DFT results

bond scission in CH2C(C)CHC* to give CH2CCHC* and a carbon adatom on Ru(0001) with a pre-existing oxygen adlayer of 9.8 atoms per nm², in-plane cell area 1.02 nm²
functional: harmonic transition-state theory on rev-vdW-DF2
remark: this method missed its lab check on clean surfaces' barriers; the layer rearranges into a higher form than its reference, and a lower one may exist; the barrier may be too high, as the path starts above the reactants' lowest state
log10 of the forward rate constant in s⁻¹ at 200 °C: -7.4
log10 of the forward rate constant in s⁻¹ at 300 °C: -3.8
log10 of the forward rate constant in s⁻¹ at 400 °C: -1.3
log10 of the reverse reaction rate per site in s⁻¹ at unit coverages and 300 °C: 4.7

MoCl* → Mo* + Cl* on Mo(111)
functional: harmonic transition-state theory on optB88-vdW//rev-vdW-DF2
remark: the same calculation in rev-vdW-DF2 missed its lab check on barriers
log10 of the forward rate constant in s⁻¹ at 200 °C: 8.5
log10 of the forward rate constant in s⁻¹ at 300 °C: 9.2
log10 of the forward rate constant in s⁻¹ at 400 °C: 9.7
log10 of the reverse reaction rate per site in s⁻¹ at unit coverages and 300 °C: 10.0